According to r²SCAN with spin–orbit coupling, KH2ICl8 (P-1) has a r2SCAN gap with the coupling of 2.05 eV.